initially bare Al(110), then modified (added F: 17.8 per nm²), recoil ejection of F from the surface, kick along the outward normal to the F atom, which has 2 F-Al bonds to the surface and is outermost, 0.90 nm² cell at 0 K | r²SCAN molecular dynamics (remark: not checked against measurements; the fragment may still share charge with the slab where its flight was stopped) | estimated asymptotic outward kinetic energy of F for an initial recoil energy of 10.02 eV 0.28 eV